DFT results

| formula | space group | method | Eg^PBE0 [eV] |
|---|---|---|---|
| CuCdI3 | P-3m1 | PBE0 | 2.85 |
| CsY₂CuO₄ | P-6m2 | PBE0 | 4.01 |